{"formula": "HfVZn", "sg": "P4/nmm", "xc": "r²SCAN-L", "remark": "doubtful: it includes the strain energy of another functional's geometry", "formation energy [eV/atom]": 0.0}
{"formula": "NbMnTe4", "sg": "P2/m", "xc": "rVV10", "formation energy [eV/atom]": -0.2}
{"formula": "triclinic ordered SrBr0.75Cl0.25I", "sg": "P1", "xc": "PET-OMat-S (machine-learned potential)", "remark": "doubtful: it includes the strain energy of another functional's geometry", "formation energy [eV/atom]": -2.1}
{"formula": "trigonal LiInAs", "sg": "P-3m1", "xc": "r2SCAN", "formation energy [eV/atom]": -0.6}
{"formula": "tetragonal ordered Mg0.5Zn0.5GeP2", "sg": "I-4", "xc": "r²SCAN+SOC", "formation energy [eV/atom]": -0.3}
{"formula": "Sc2Rh6B", "sg": "Fm-3m", "xc": "PBEsol", "formation energy [eV/atom]": -0.8}
{"formula": "tetragonal RuPtAl2", "sg": "P4/mmm", "xc": "RPA@r²SCAN", "formation energy [eV/atom]": -1.0}
{"formula": "BaTiWO6", "sg": "P312", "xc": "r2SCAN", "formation energy [eV/atom]": -3.0}